Calculations on the reaction C2H2* → CHC* + H* on Ru/Si-terminated CsCl-type RuSi(110) precovered with 9.3 SiCl per nm² (0.97 nm² cell) with rev-vdW-DF2 (remark: not checked against measurements; the surface itself rearranges; the layer rearranges into a lower form than its reference; an adsorbed state may be short-lived; the layer has a lower arrangement that the search missed; the products may have a lower form, or attract) yield a Δ_rE for separately adsorbed species of 1.56 eV.
With r²SCAN+rVV10, we obtain for the reaction Si-C + HBr → Si-Br + H-C of one molecule with one Si-C bond in SiOCN (amorphous, 11 at% H, model formula Si40O40N18C10H14) (one 2.03 Å Si–C bond chosen for a low transition state, attacked Si bonded to 1 O, 1 N and 2 C, leaving C bonded to 4 Si at 99°, 115° and 116° to the bond) (remark: this method missed its lab check on reaction energies; the glass is a bond-switching model) an energy of reaction from the separated gas molecule and glass, negative when energetically favored of 0.01 eV.
With RPBE//rev-vdW-DF2, we obtain for dissociation of adsorbed CH3CH2CH2CH2 into CH3CH2CH2CH* and H* on Al-terminated Ni2Al3(10-11) (remark: not checked against measurements) a Δ_rE for separately adsorbed species of -0.08 eV.
With ωB97M-V//r²SCAN+rVV10, we obtain for the reaction AsH2* → AsH* + H* (decomposition of an adsorbed fragment; the group's H moves to a surface As atom that is three or more bonds from its site) at two bonded surface atoms (In-AsH2 and As-H) on otherwise adsorbate-free InAs(110) surface (surface cell area 1.57 nm²) (remark: not checked against measurements; the surface rearranged as it relaxed) an energy of the products relative to the reactants of 1.08 eV and a ΔE_r (product at best site found) of 1.63 eV.